rhombohedral BaTiO3, magnesium interstitial by DFT (r2SCAN) => distance from the Mg atom to its nearest neighbour, O (charge +2) 1.92 Å